Compound	Symmetry	Case	Theory	Remark	Result
amorphous Al2O3 with 7.2 OH per nm²	-	C atom (in a molecule with no bond to the surface; bonded to 3 F and C) of intact adsorbed CF3COOH, coverage 0.90 per nm²	HSE06 ΔSCF on r2SCAN+rVV10 geometries	not checked against measurements; one small patch, and a learned potential made the glass; the surface is metastable, as it has a lower form; at best metastable, as a reacted form is lower	core-level C 1s binding-energy shift (relative to C bonded to 3 F and C in gaseous CF3COOH) -1.13 eV
reaction Ir(EtCp)(cod)* → Ir(cod)* + (EtCp)* on Ir(111) precovered with 5.0 O per nm²	-	1.61 nm² cell, cod: 1,5-cyclooctadiene	r2SCAN+rVV10//rev-vdW-DF2	the same calculation in rev-vdW-DF2 missed its lab check on clean surfaces' barriers; the saddle is mainly another motion than the bond's breaking	activation barrier from the adsorbed reactant 1.06 eV
InGaZnO4 (amorphous, low density, 5.24 g/cm³)	-	O atom (bonded to 1 In, 1 Ga and 1 Zn; 3.25 Å from the defect) at interstitial H (charge -1; as a hydroxyl; nearest metals Ga at 2.6 Å, In at 2.7 Å, In at 2.7 Å, In at 2.9 Å and Zn at 3.0 Å)	r2SCAN meta-GGA	not checked against measurements; a learned potential made the glass; metals trap two of the electrons, and in HSE06 such forms are almost never as stable as charge +1; includes a lasting rearrangement of the glass; without the cell's charged background, about 0.2 eV higher per unit of positive charge; with the core hole its sign may differ	initial-state O 1s binding-energy shift (relative to its element's mean in the defect-free film) -0.45 eV; initial-state O 1s binding-energy shift (relative to the same atom without the defect) -0.10 eV
bare Ru(0001)	-	reaction [C11H19O2]* + Ru(EtCp)2 → EtCp* + [C11H19O2]Ru(EtCp)* (Ru(EtCp)2 = bis(ethylcyclopentadienyl)ruthenium) at a full inhibitor layer of 2,2,6,6-tetramethyl-3,5-heptanedione (enol) (bound by Hthd → C11H19O2* + ½ H2; 1.9 per nm²), 1.57 nm² cell	r2SCAN+rVV10	not checked against measurements; from a constrained structure, not a true saddle	transition-state energy (relative to the separated reactants) 5.84 eV; activation barrier (from the adsorbed state) 6.49 eV
amorphous SiO2 with 4.1 OH/nm²	-	reaction C4H10O3P* + H* → C4H10 + HO3P* at a full inhibitor layer of butylphosphonic acid (bound by BuPO3H2 + OH* → PC4H10O3* + H2O; 3.4 per nm²), 1.45 nm² cell	transition-state theory on r2SCAN+rVV10	this method missed its lab check on layers' densities and losses; one patch of a glass that a learned potential made; other bonds change too; the loss may only thin the layer; the slab has a lower form; with estimated vibrations	log10 of the net rate per site in s⁻¹, ignoring competing reactions (150 °C) -26.2; log10 of the net rate per site in s⁻¹, ignoring competing reactions (250 °C) -18.8; log10 of the net rate per site in s⁻¹, ignoring competing reactions (350 °C) -13.7; log10 of the net rate per site in s⁻¹, ignoring competing reactions (450 °C) -10.0
amorphous oxide with a metal composition of In:Ga:Zn = 1:1:2	-	Ga atom (bonded to 4 O; 3.59 Å from the defect) at an O vacancy (charge +2; the missing O was bonded to 2 Ga and 1 Zn; nearest metals Zn at 1.9 Å, Ga at 2.2 Å, Zn at 2.5 Å, Zn at 2.6 Å and Ga at 2.9 Å)	r2SCAN meta-GGA	not checked against measurements; a learned potential made the glass; includes a lasting rearrangement of the glass; without the cell's charged background, about 0.2 eV higher per unit of positive charge; with the core hole its sign may differ	initial-state Ga 1s binding-energy shift (relative to its element's mean in the defect-free film) 0.08 eV; initial-state Ga 1s binding-energy shift (relative to the same atom without the defect) 0.23 eV
wurtzite-type AlN with calcium substituted on 8.33% and titanium on 8.33% of the cation sites	-	(0001) film at +1% biaxial strain, one quasi-random Al40Ca4Ti4N48 cell, single domain	GGA-PBEsol	not checked against measurements	elastic constant C11 304 GPa; elastic constant C12 127 GPa; elastic constant C13 114 GPa; elastic constant C33 247 GPa; elastic constant C44 99 GPa
Ru segregated at the Σ5 (310)[001] symmetric tilt grain boundary in fcc Cu	-	one solute atom per 0.81 nm²	r2SCAN meta-GGA	not checked against measurements	free-surface segregation energy from a substitutional site in bulk Cu (negative if bound) (solute at its most stable site on either fracture surface) -0.07 eV
gas-phase reaction MoI4 → MoI3 + I	-	-	r2SCAN-D4//PBE0-D3(BJ)	-	bond dissociation enthalpy at 298 K 237.3 kJ/mol
HfO2(-111) (monoclinic, hydroxylated, terminal OH 2.3/nm², bridging OH 2.3/nm²)	-	band of the antisymmetric Hf-O stretch of OH bonded to two Hf (mixed with the skeletal bend at Hf bonded to seven O; one mode per cell) at the reacting site after the step O-H* + HfI4 → O-HfI3* + HI, 1.3 nm² cell	GGA-PBEsol	such values missed their lab check in r2SCAN+rVV10; the product may have lower forms; less sure, as it couples to atoms that were held	harmonic wavenumber 461 cm-1
polar orthorhombic (Pca21) ZrO2 with Pb on 9.38% of the cation sites and compensating vacancies on 4.69% of the O sites	-	stress-free, one quasi-random Zr29Pb3O61 cell	r2SCAN+rVV10	-	mean Born effective charge of Pb 3.39 e; mean Born effective charge of Zr 5.37 e; mean Born effective charge of O -2.72 e
amorphous Hf0.5Zr0.5O2 film on amorphous SiO2	-	Zr atom (bonded to 7 O at 2.04 to 2.79 Å; 3.7 Å into the amorphous Hf0.5Zr0.5O2 from the interface) in a stack	PBEsol ΔSCF on HSE06 geometries	atoms' shifts narrowly missed their lab check; one small model of the interface	core-level Zr 3d binding-energy shift (relative to the mean line inside the amorphous Hf0.5Zr0.5O2) 0.36 eV; initial-state part of the Zr 3d shift (relative to the mean line inside the amorphous Hf0.5Zr0.5O2) 0.36 eV; final-state (screening) part of the Zr 3d shift (relative to the mean line inside the amorphous Hf0.5Zr0.5O2) 0.00 eV
TaCl5 adsorbed on amorphous Si3N4 with 4.3 NH2 and 4.3 NH per nm²	-	coverage 0.86 per nm², intact	r2SCAN+rVV10	not checked against measurements; one small patch, and a learned potential made the glass; the surface is metastable, as it has a lower form; a bond of the surface opens	adsorption energy (negative if bound) -1.99 eV
the aqueous cleavage of the Si-O bond of Si(OH)2-O in the ring Si(OH)2O(SiH2O)4 (a cluster model of SiO2) by HF	-	3 further explicit waters, etchant at 1 mol/L, an alternative to the lowest path found, associative path	LC-ωPBE-D3(BJ)/SMD//B3LYP-D4	this method missed its lab check	Gibbs energy barrier at 25 °C (largest rise from the reactants or any minimum reached first) 48.9 kJ/mol
Hf(NEt2)4 adsorbed on Si(100)-(2×1), with one OH and one H on each dimer, and every OH on the same side of the row	-	coverage 0.42 per nm², reacted: HfC16H41N4 (with H from the surface, on O)	ωB97M-V//r2SCAN+rVV10	not checked against measurements; other products may be lower	reactive adsorption energy from the gas (negative if exothermic) -2.20 eV
dititanium nitride	P4_2/mnm	Al_i	PBEsol on r2SCAN geometries	not checked against measurements	solution energy (against bulk Al) 4.52 eV
tetragonal lead titanium oxide	-	Cu_i	r2SCAN meta-GGA	the spin is unsure; a lower state may be missing	unpaired electrons (charge +3) 0.0; unpaired electrons (charge +2) 1; unpaired electrons (charge +1) 0.0; local moment on the Cu atom (charge +2, in its PAW sphere) 0.55 μB
beta-Ga2O3	C2/m	Ti on Ga's site next to interstitial O, in its lowest form at each charge	DD-r2SCAN	the pair may not be bound; not checked against measurements	relaxation volume (charge +2, Fermi level at the valence band top) 9.3 Å³; relaxation volume (charge +2, Fermi level at the conduction band bottom) 23.6 Å³
layered hexagonal GaN alloyed with Be and Sn (16.7% and 16.7% of the cation sublattice, respectively), flat layers imposed	-	stress-free, one quasi-random Ga32Be8Sn8N48 cell	GGA-PBEsol	the same calculation in HSE06 missed its lab check	theoretical band gap (counting any defect levels) 0.36 eV
wurtzite Al0.75Sc0.25N alloyed with Y at 4.17% of the cation sites	-	stress-free, one quasi-random Al34Sc12Y2N48 cell, single domain	DFT-LDA	not checked against measurements	piezoelectric constant e33 2.50 C/m²; piezoelectric constant e31 -0.79 C/m²; piezoelectric constant e15 -0.32 C/m²; piezoelectric constant e31,f of a clamped film -2.31 C/m²
wurtzite Al0.67Sc0.33N alloyed with B at 8.33% of the cation sites	-	(0001) film at 0% biaxial strain, one quasi-random Al28Sc16B4N48 cell, uniform polarization reversal through the layered hexagonal structure	r2SCAN meta-GGA	not checked against measurements	switching barrier 213.2 meV per formula unit; energy of the reversed state relative to the start, with the dopants left in place 23.0 meV per formula unit
carbon-depositing step CC(CF3)O* → CF3CO* + C* on the (211) face of rhodium	-	-	harmonic transition-state theory on r2SCAN+rVV10//rev-vdW-DF2	the same calculation in rev-vdW-DF2 missed its lab check on barriers; the slab's lower magnetic state isn't used	log10 of the forward rate constant in s⁻¹ (200 °C) 0.6; log10 of the forward rate constant in s⁻¹ (300 °C) 2.8; log10 of the forward rate constant in s⁻¹ (400 °C) 4.4; log10 of the backward rate constant in s⁻¹ (300 °C, per site at unit coverages) 0.6
clean platinum (111) surface	-	reaction SiMe2(NMe2)2 → SiMe2(NMe2)* + NMe2* (SiMe2(NMe2)2 = bis(dimethylamino)dimethylsilane), 1.07 nm² cell, gas at 10 Pa	transition-state theory on rev-vdW-DF2//r2SCAN+rVV10	this method missed its lab check on sticking probabilities; its electronic state is in doubt; the product can fall back, so it assumes a further step that takes 1 s; with estimated vibrations	log10 of the net rate per site in s⁻¹, ignoring competing reactions (150 °C) 1.3; log10 of the net rate per site in s⁻¹, ignoring competing reactions (250 °C) 1.3; log10 of the net rate per site in s⁻¹, ignoring competing reactions (350 °C) -0.8; log10 of the net rate per site in s⁻¹, ignoring competing reactions (450 °C) -3.1
bare C54-phase TiSi2(001)	-	surface Si atom (bonded to 2 Si and 3 Ti, and to O of the adsorbate; 0.1 Å above the adsorbate-free surface's top heavy atom) beside adsorbed atomic O, coverage 0.64 per nm²	r2SCAN+rVV10	the thin slab distorts; the surface is metastable, as it has a lower form	shortest bond length Si-Si 2.51 Å; longest bond length Si-Si 2.53 Å; shortest bond length Si-Ti 2.65 Å; longest bond length Si-Ti 2.85 Å; bond length Si-O (to the adsorbate) 1.67 Å